DFT results

compound; method; Hirshfeld charge on Ti in the product [e]; Hirshfeld charge on Si in the product [e]
gas-phase insertion Ti(N(CH3)2)2Cl2 + SiCl2 → Ti(N(CH3)2)2(SiCl3)Cl; ωB97X-D3(BJ); 0.38; 0.19